First-principles data

transition-state theory on optB88-vdW//r2SCAN+rVV10 gives the reaction C2H5S* → C2H5* + S* at a full inhibitor layer of ethanethiol (bound by EtSH → C2H5S* + ½ H2; 6.1 per nm²) on bare Cu(111) (1.48 nm² cell) (remark: r2SCAN+rVV10 missed its lab check on layers' densities and losses; a higher saddle may lie on the way; a surface atom is also pulled from its site) a log10 of the rate constant of the forward reaction in s⁻¹ (250 °C) of 3.7. transition-state theory on optB88-vdW//r2SCAN+rVV10 predicts that the reaction C2H5S* → C2H4 + S* + H* at a full inhibitor layer of ethanethiol (bound by EtSH + OH* → C2H5S* + H2O; 4.5 per nm²) on amorphous Al2O3 surface with an OH density of 7.2 nm⁻² (surface cell area 1.11 nm²) (remark: r2SCAN+rVV10 missed its lab check on layers' densities and losses; one patch of a glass that a learned potential made; the slab has a lower form; with estimated vibrations) has a log10 of the rate constant of the forward reaction in s⁻¹ (250 °C) of -8.2. transition-state theory on HSE06-D3(BJ)//r2SCAN+rVV10 gives the reaction C3H7Cl2Si* + H* → C3H8 + Cl2Si* at a full inhibitor layer of trichloro(propyl)silane (bound by Si(nPr)Cl3 + H* → SiC3H7Cl2* + HCl; 2.5 per nm²) on amorphous HfO2 surface with an OH density of 6.7 nm⁻² (surface cell area 1.19 nm²) (remark: r2SCAN+rVV10 missed its lab check on layers' densities and losses; a lower path may exist; one patch of a glass that a learned potential made; with estimated vibrations) a log10 of the rate constant of the forward reaction in s⁻¹ (250 °C) of -11.0. transition-state theory on optB88-vdW//r2SCAN+rVV10 predicts that the reaction CH3SO3* → CH3* + SO2* + O* at a full inhibitor layer of methanesulfonic acid (bound by MeSO3H → CH3SO3* + ½ H2; 6.1 per nm²) on bare W(110) (1.48 nm² cell) (remark: r2SCAN+rVV10 missed its lab check on layers' densities and losses; other bonds change too; with estimated vibrations) has a log10 of the rate constant of the forward reaction in s⁻¹ (250 °C) of 1.3.